Relaxed structures from a DFT study of Zn on Al's site at the Al core of the 90° Shockley partial in AlAs (F-43m)

They can include metastable forms and reference structures, such as a clean host or a free molecule. Learned potentials proposed many of the starting structures, and made any amorphous part.

The defect in the dipole's cell (Al287As288Zn, net moment 1 μB), relaxed in r2SCAN:
576
Lattice="19.6482 -19.728 0.0167 22.0094 19.728 -0.0284 0 0 16.0645" pbc="T T T"
As 20.443 -16.854 0.013
Al 22.741 -16.021 0.022
As 15.68 -13.563 0.011
As 22.634 -13.56 0.014
Al 18.006 -12.739 0.014
Al 24.921 -12.693 0.008
As 10.987 -10.273 0.023
As 17.978 -10.273 0.011
As 24.897 -10.244 0.006
Al 20.302 -9.452 0.01
As 20.343 -6.989 0.008
As 27.229 -6.986 0.008
Al 15.714 -6.168 0.003
Al 22.664 -6.157 0.009
Al 29.541 -6.203 0.027
Al 8.627 -6.113 0.021
As 15.846 -3.703 0
As 22.798 -3.694 0.007
As 29.606 -3.74 0.025
As 8.556 -3.645 0.024
Al 3.831 -2.862 0.015
Al 18.211 -2.883 0.002
Al 25.127 -2.859 0.008
As 18.553 -0.433 0.004
Al 1.123 0.419 0.018
Al 20.89 0.422 0.002
Al 14.327 0.637 0.005
As 35.475 2.826 0
As 7.641 2.882 -0.007
As 21.18 2.874 0
Al 16.643 3.737 -0.004
Al 23.52 3.714 0.005
As 30.647 6.118 0.029
As 16.721 6.178 0.003
As 23.63 6.174 0.004
Al 19.031 6.989 0
Al 25.965 6.989 0.012
Al 32.987 6.964 0.001
As 12.152 9.435 -0.004
As 19.057 9.443 0.004
As 26.002 9.456 0.003
Al 14.46 10.212 0.018
Al 21.361 10.279 -0.003
Al 28.331 10.284 0.013
As 21.326 12.74 -0.011
As 28.314 12.755 -0.003
Al 16.725 13.482 -0.013
Al 23.636 13.568 -0.011
As 23.527 16.028 -0.023
As 3.47 -0.414 0.084
Al 8.115 0.43 0.059
Al 30.635 3.634 0.082
As 14.439 12.649 0.051
Al 31.931 -3.028 0.195
As 32.497 -0.62 0.651
As 34.777 -0.625 1.731
Zn 11.087 0.647 1.83
As 12.231 -3.609 1.887
As 16.98 -16.847 2.011
Al 19.293 -16.017 2.02
As 19.176 -13.559 2.019
As 26.065 -13.518 2
Al 14.477 -12.769 2.021
Al 21.486 -12.735 2.02
As 14.476 -10.286 2.017
As 21.454 -10.275 2.016
As 28.33 -10.254 2.006
Al 16.812 -9.456 2.02
Al 30.645 -9.503 2.016
Al 9.823 -9.414 2.036
Al 23.76 -9.439 2.018
As 30.637 -7.072 2.027
As 16.857 -6.984 2.023
As 23.796 -6.983 2.014
As 9.835 -6.92 2.029
Al 19.197 -6.167 2.017
Al 26.105 -6.162 2.016
Al 12.183 -6.092 1.967
As 5.053 -3.662 2.031
As 19.332 -3.702 2.019
As 26.216 -3.703 2.015
Al 35.16 -3.054 1.995
Al 14.645 -2.871 1.974
Al 21.678 -2.863 2.012
Al 28.534 -2.904 2.04
As 15.076 -0.418 2.027
As 22.021 -0.412 1.996
As 28.874 -0.449 1.988
Al 17.445 0.418 2.001
Al 24.389 0.424 1.966
Al 39.333 0.429 1.966
As 4.239 2.872 2.008
As 17.723 2.868 2.003
As 24.689 2.877 1.999
As 10.907 3.027 1.978
Al 34.192 3.582 2.01
Al 20.048 3.703 2.005
Al 27.065 3.669 2.02
Al 6.497 3.763 1.98
Al 13.184 3.792 2.04
As 27.137 6.144 2.012
As 34.15 6.08 2
As 13.283 6.224 2.007
As 20.162 6.16 2.008
Al 8.704 7.039 1.972
Al 15.591 6.986 2.019
Al 22.479 6.998 2.01
Al 29.484 6.951 2.048
As 15.608 9.427 2.029
As 29.511 9.44 2.021
As 22.519 9.461 2.007
Al 17.904 10.252 2.012
Al 24.839 10.291 2.008
As 17.869 12.704 2.008
As 24.818 12.758 2
Al 20.159 13.547 1.997
Al 27.141 13.598 2.006
As 20.047 16.006 1.98
Al 22.334 16.849 1.981
As 22.007 19.304 1.985
Al 32.942 -6.33 2.097
Al 7.381 -2.783 2.065
Al 4.695 0.432 2.053
As 31.769 2.796 2.122
As 32.919 -3.912 2.205
As 7.107 -0.324 2.173
Al 31.159 0.406 2.399
As 11.774 -0.449 3.846
As 38.129 -0.425 3.913
Al 35.736 0.402 3.876
As 20.449 -16.853 4.025
Al 22.748 -16.022 4.034
As 15.676 -13.575 4.023
As 22.632 -13.565 4.027
Al 18.002 -12.747 4.025
Al 24.927 -12.731 4.025
As 10.989 -10.286 4.036
As 17.98 -10.283 4.022
As 24.888 -10.279 4.023
Al 20.303 -9.457 4.023
Al 27.187 -9.464 4.019
Al 13.314 -9.419 4.019
As 20.347 -6.996 4.019
As 27.193 -7.026 4.025
As 13.335 -6.927 4.004
Al 29.503 -6.276 4.034
Al 22.665 -6.157 4.02
Al 15.689 -6.13 4.022
Al 8.678 -6.029 4.043
As 29.521 -3.857 4.043
As 36.289 -3.772 4.034
As 15.783 -3.652 4.023
As 22.797 -3.699 4.016
Al 3.805 -2.87 4.026
Al 18.171 -2.866 4.015
Al 25.12 -2.863 4.024
Al 11.176 -2.817 3.972
As 3.477 -0.415 4.012
As 18.499 -0.414 4.039
As 25.435 -0.414 3.998
Al 1.146 0.423 3.996
Al 20.87 0.42 4.004
Al 27.783 0.377 4.034
As 28.212 2.832 4.045
As 35.446 2.848 3.998
As 14.311 2.878 3.999
As 21.185 2.871 4.006
As 7.552 3.025 4.025
Al 16.614 3.697 4.021
Al 23.528 3.705 4.007
Al 37.788 3.688 3.984
Al 9.831 3.852 4.008
As 16.714 6.15 4.023
As 23.638 6.171 4.011
As 9.838 6.283 3.989
Al 32.986 6.947 4.017
Al 12.145 7.031 4.015
Al 19.021 6.975 4.018
Al 25.973 6.994 4.015
As 19.052 9.43 4.016
As 12.148 9.464 4.018
As 26.017 9.469 4.012
Al 14.464 10.214 4.045
Al 21.355 10.271 4.014
Al 28.35 10.309 4.021
As 21.319 12.73 4.005
As 28.357 12.797 4.011
Al 16.722 13.502 4.023
Al 23.626 13.56 4.004
As 23.51 16.019 3.991
Al 18.885 16.851 3.978
As 8.704 -3.513 4.054
Al 14.021 0.431 4.084
Al 30.619 3.605 4.138
As 30.646 6.096 4.075
As 14.449 12.645 4.081
Al 31.777 -3.025 4.192
Al 8.053 0.632 4.31
As 31.473 -0.641 4.559
Al 10.347 0.614 5.484
Al 39.311 0.415 5.934
As 16.958 -16.858 6.023
Al 19.278 -16.03 6.031
As 19.166 -13.569 6.034
Al 14.507 -12.739 6.032
Al 21.479 -12.744 6.036
As 14.489 -10.266 6.022
As 21.446 -10.283 6.033
As 28.331 -10.246 6.032
Al 30.644 -9.481 6.045
Al 9.824 -9.421 6.044
Al 16.822 -9.448 6.026
Al 23.751 -9.448 6.028
As 16.864 -6.982 6.015
As 23.781 -6.994 6.03
As 9.837 -6.927 6.045
Al 19.2 -6.166 6.021
Al 26.09 -6.178 6.033
Al 12.186 -6.092 6.038
As 5.008 -3.707 6.029
As 19.33 -3.705 6.011
As 26.184 -3.732 6.038
Al 21.67 -2.866 6.016
Al 28.482 -2.904 6.029
Al 35.137 -2.941 6.031
Al 7.317 -2.817 6.044
As 28.939 -0.522 5.963
As 34.885 -0.477 5.951
As 21.995 -0.416 6.003
Al 24.329 0.432 6.002
As 4.21 2.875 6.038
As 17.738 2.861 6.021
As 24.667 2.883 6.02
As 10.965 2.958 5.965
Al 20.056 3.694 6.017
Al 27.031 3.697 6.028
Al 34.26 3.674 6.045
Al 13.246 3.752 6.012
As 34.191 6.144 6.023
As 13.283 6.197 6.008
As 20.167 6.155 6.022
As 27.123 6.164 6.03
Al 8.698 7.044 6.007
Al 15.589 6.98 6.034
Al 22.483 6.988 6.02
As 22.516 9.45 6.019
As 29.506 9.451 6.035
Al 17.908 10.243 6.025
Al 24.834 10.274 6.019
As 17.879 12.691 6.02
As 24.801 12.736 6.011
Al 20.162 13.555 6.011
Al 27.12 13.565 6.013
As 20.046 16.018 5.991
Al 22.335 16.857 5.997
As 22.024 19.317 5.973
As 26.056 -13.513 6.052
As 30.642 -7.047 6.052
Al 32.945 -6.283 6.101
As 12.245 -3.607 6.051
Al 14.648 -2.807 6.061
As 6.752 -0.415 6.122
Al 4.48 0.414 6.074
Al 17.361 0.417 6.068
Al 6.474 3.766 6.053
Al 29.47 6.969 6.059
As 15.609 9.423 6.05
As 32.917 -3.85 6.169
As 14.983 -0.357 6.176
As 31.933 2.802 6.156
Al 32.624 0.414 6.386
As 10.197 -0.416 7.746
Al 27.807 0.398 7.919
Al 36.001 0.4 7.907
As 20.43 -16.857 8.046
As 15.681 -13.564 8.044
As 22.628 -13.56 8.047
Al 18.006 -12.74 8.044
Al 24.913 -12.691 8.044
As 17.977 -10.276 8.038
As 24.893 -10.243 8.04
Al 20.299 -9.454 8.039
Al 13.32 -9.449 8.037
Al 27.199 -9.43 8.036
As 13.367 -6.975 8.019
As 20.336 -6.991 8.035
As 27.225 -6.983 8.041
Al 15.714 -6.162 8.029
Al 22.655 -6.158 8.036
As 36.291 -3.798 8.018
As 15.847 -3.703 8.018
As 22.776 -3.698 8.033
Al 3.818 -2.866 8.047
Al 18.207 -2.878 8.027
Al 25.096 -2.854 8.027
Al 10.831 -2.798 7.954
As 18.577 -0.435 8.008
As 25.437 -0.407 8.008
As 38.304 -0.435 7.99
Al 20.893 0.422 8.009
As 28.203 2.847 8.027
As 35.477 2.83 8.039
As 7.62 2.881 8.027
As 21.19 2.873 8.027
As 14.401 3.018 8.022
Al 23.524 3.711 8.029
Al 37.8 3.702 8.018
Al 9.867 3.785 7.975
Al 16.685 3.763 8.03
As 9.844 6.227 7.997
As 16.753 6.201 8.038
As 23.631 6.171 8.033
Al 12.149 7.002 8.016
Al 19.05 7.005 8.032
Al 25.963 6.987 8.039
Al 32.977 6.952 8.032
As 12.151 9.437 8.023
As 19.068 9.455 8.035
As 25.997 9.451 8.033
Al 21.369 10.284 8.027
Al 28.326 10.271 8.043
As 21.327 12.743 8.02
As 28.299 12.738 8.028
Al 16.724 13.486 8.024
Al 23.634 13.567 8.02
As 23.518 16.025 8.008
Al 18.896 16.828 8.009
Al 22.725 -16.022 8.055
As 10.984 -10.283 8.055
Al 29.536 -6.197 8.055
Al 8.608 -6.137 8.054
As 8.516 -3.679 8.059
As 29.596 -3.741 8.051
As 3.449 -0.418 8.117
Al 1.111 0.416 8.051
Al 7.911 0.404 8.102
Al 30.607 3.598 8.113
As 30.641 6.092 8.063
Al 14.455 10.226 8.057
As 14.433 12.668 8.096
Al 31.911 -3.015 8.231
Al 13.959 0.621 8.268
As 32.46 -0.605 8.717
Al 11.644 0.621 9.409
As 34.762 -0.617 9.764
As 12.259 -3.587 9.899
As 16.983 -16.847 10.047
As 26.059 -13.521 10.033
As 14.474 -10.294 10.049
As 21.449 -10.276 10.048
As 28.33 -10.259 10.035
Al 16.811 -9.463 10.048
Al 30.647 -9.51 10.043
Al 23.754 -9.44 10.05
As 30.641 -7.08 10.047
As 16.857 -6.994 10.046
As 23.785 -6.984 10.045
Al 19.193 -6.171 10.046
Al 26.094 -6.166 10.043
Al 12.191 -6.076 9.99
As 19.325 -3.708 10.045
As 26.186 -3.709 10.037
Al 35.149 -3.044 10.034
Al 21.664 -2.864 10.041
Al 28.498 -2.919 10.047
Al 14.697 -2.832 10.006
As 28.794 -0.459 9.977
As 15.278 -0.435 10.049
As 21.98 -0.412 10.032
Al 17.548 0.409 10.042
Al 24.313 0.438 10.006
Al 39.356 0.432 10.012
As 4.221 2.868 10.04
As 10.961 2.945 9.97
As 17.766 2.867 10.034
As 24.674 2.885 10.041
Al 34.188 3.574 10.043
Al 20.071 3.706 10.04
Al 27.047 3.686 10.044
Al 6.479 3.759 10.007
Al 13.223 3.812 9.996
As 34.142 6.073 10.033
As 13.291 6.243 10.038
As 20.177 6.164 10.04
As 27.13 6.156 10.049
Al 8.7 7.032 9.996
Al 15.601 6.994 10.042
Al 22.487 7.001 10.041
As 22.522 9.462 10.038
Al 17.91 10.255 10.044
Al 24.84 10.29 10.04
As 17.874 12.706 10.042
As 24.813 12.754 10.032
Al 20.164 13.547 10.031
Al 27.134 13.59 10.038
As 20.053 16.005 10.017
Al 22.339 16.849 10.019
As 22.026 19.305 10.037
Al 19.294 -16.017 10.057
As 19.174 -13.559 10.053
Al 14.473 -12.776 10.053
Al 21.483 -12.735 10.055
Al 9.826 -9.413 10.066
As 9.842 -6.918 10.057
Al 32.933 -6.301 10.144
As 5.036 -3.674 10.062
Al 7.359 -2.797 10.099
Al 4.647 0.424 10.106
Al 29.481 6.951 10.075
As 15.613 9.434 10.059
As 29.512 9.44 10.051
As 7.023 -0.349 10.242
As 31.752 2.772 10.169
As 32.89 -3.867 10.27
Al 31.046 0.399 10.454
As 11.801 -0.39 11.713
As 38.133 -0.425 11.946
Al 35.749 0.411 11.889
Al 27.182 -9.478 12.046
Al 13.314 -9.419 12.048
As 13.338 -6.927 12.027
As 29.483 -3.914 12.04
As 15.809 -3.682 12.047
As 22.782 -3.7 12.049
Al 25.102 -2.869 12.045
Al 11.203 -2.77 11.964
As 25.38 -0.413 12.031
Al 14.087 0.41 11.982
Al 27.692 0.412 11.953
As 14.321 2.873 11.986
As 35.453 2.854 12.029
As 7.557 3.008 12.038
Al 16.621 3.693 12.025
Al 23.528 3.719 12.049
Al 37.795 3.693 12.017
Al 9.84 3.814 11.98
As 16.721 6.147 12.046
As 9.846 6.253 11.997
Al 12.145 7.032 12.035
Al 19.026 6.975 12.044
Al 32.985 6.95 12.048
As 19.056 9.429 12.047
As 26.02 9.478 12.047
Al 21.359 10.27 12.046
As 21.324 12.73 12.039
As 28.364 12.806 12.04
Al 23.63 13.56 12.039
As 23.515 16.019 12.028
Al 18.889 16.849 12.01
As 20.451 -16.853 12.064
Al 22.75 -16.024 12.072
As 15.677 -13.573 12.056
As 22.63 -13.567 12.063
Al 18.003 -12.746 12.058
Al 24.924 -12.736 12.057
As 10.988 -10.284 12.068
As 17.979 -10.282 12.055
As 24.882 -10.285 12.054
Al 20.3 -9.458 12.056
As 20.342 -6.996 12.052
As 27.18 -7.041 12.051
Al 29.498 -6.33 12.056
Al 22.658 -6.159 12.052
Al 15.699 -6.15 12.051
Al 8.688 -6.017 12.067
As 36.291 -3.773 12.062
As 8.724 -3.499 12.073
Al 3.81 -2.871 12.065
Al 18.19 -2.873 12.052
As 3.49 -0.416 12.093
As 18.588 -0.429 12.081
Al 1.158 0.423 12.054
Al 20.915 0.425 12.068
As 28.2 2.841 12.073
As 21.195 2.879 12.054
As 30.641 6.104 12.108
As 23.641 6.182 12.05
Al 25.974 7.006 12.053
As 12.146 9.463 12.05
Al 14.463 10.211 12.071
Al 28.354 10.317 12.051
As 14.451 12.644 12.108
Al 16.725 13.5 12.055
Al 30.614 3.618 12.169
Al 31.7 -3.046 12.273
Al 8.067 0.613 12.319
As 31.18 -0.626 12.791
Al 10.401 0.643 13.413
As 28.886 -0.611 13.83
As 34.832 -0.482 13.928
Al 28.473 -3.032 14.044
Al 35.131 -2.947 14.049
Al 39.311 0.418 13.968
As 10.945 2.982 13.975
Al 13.218 3.757 13.96
As 13.282 6.197 14.033
Al 8.706 7.033 14.016
Al 15.589 6.975 14.049
As 24.81 12.744 14.046
Al 20.164 13.553 14.043
Al 27.131 13.574 14.045
As 20.051 16.015 14.022
Al 22.339 16.857 14.032
As 22.02 19.316 14.015
As 16.963 -16.856 14.056
Al 19.283 -16.028 14.068
As 19.166 -13.567 14.069
As 26.063 -13.519 14.079
Al 14.511 -12.732 14.065
Al 21.479 -12.744 14.07
As 14.49 -10.26 14.054
As 21.443 -10.284 14.066
As 28.333 -10.256 14.055
Al 23.749 -9.453 14.061
Al 30.645 -9.492 14.079
Al 9.827 -9.412 14.076
Al 16.825 -9.449 14.062
As 30.64 -7.057 14.086
As 16.867 -6.984 14.054
As 23.775 -6.999 14.062
As 9.842 -6.916 14.073
Al 32.945 -6.301 14.126
Al 19.204 -6.168 14.061
Al 26.085 -6.201 14.063
Al 12.19 -6.085 14.055
As 26.158 -3.75 14.062
As 5.03 -3.695 14.062
As 19.339 -3.707 14.055
As 12.251 -3.595 14.055
Al 14.663 -2.88 14.076
Al 21.681 -2.865 14.062
Al 7.347 -2.814 14.071
As 15.072 -0.426 14.061
As 22.02 -0.415 14.075
Al 4.548 0.421 14.134
Al 17.451 0.418 14.066
Al 24.347 0.442 14.061
As 4.232 2.876 14.071
As 17.722 2.868 14.051
As 24.668 2.892 14.063
Al 20.051 3.701 14.056
Al 27.028 3.703 14.061
Al 34.273 3.687 14.073
Al 6.498 3.762 14.074
As 20.163 6.159 14.057
As 27.126 6.169 14.065
As 34.195 6.154 14.054
Al 22.481 6.994 14.057
Al 29.47 6.982 14.092
As 15.611 9.415 14.074
As 22.517 9.455 14.055
As 29.507 9.463 14.067
Al 17.909 10.238 14.054
Al 24.838 10.281 14.055
As 17.883 12.687 14.05
As 32.915 -3.864 14.194
As 6.849 -0.404 14.202
As 31.941 2.828 14.184
Al 32.608 0.444 14.457
As 10.555 -0.333 15.756
Al 35.964 0.389 15.908
As 13.363 -6.964 16.048
As 36.291 -3.8 16.036
Al 10.881 -2.771 15.986
As 25.558 -0.412 16.004
As 38.274 -0.436 16.004
Al 27.951 0.415 15.992
As 28.239 2.86 16.044
As 14.288 3.023 16.047
Al 37.798 3.701 16.048
Al 9.866 3.818 16.003
As 9.844 6.25 16.023
Al 12.151 6.999 16.047
Al 18.894 16.828 16.032
Al 13.323 -9.44 16.068
Al 27.204 -9.437 16.064
